## Si(001)/Si4O5N2 interface, Si dangling bond (backed by three Si, a centre of the Pb family) with added Br near the interface, 0.9 Å deep in Si, measured from interface 1
HISS results
remark: one site in one model; the site was built around H, so may be tight; a lower structure may be missing; not checked against measurements
energy required to remove the Br atom to a free neutral atom at fixed defect charge 0: 0.93 eV
Eb vs. free Br atom (EF = EV of Si, positive if bound): 0.93 eV
Br binding energy with respect to the isolated atom, Fermi energy at the centre of the Si band gap (positive if binding is favourable): 0.93 eV
dissociation energy to release a free Br atom with the Fermi level at the CBM of Si (positive if bound): 0.93 eV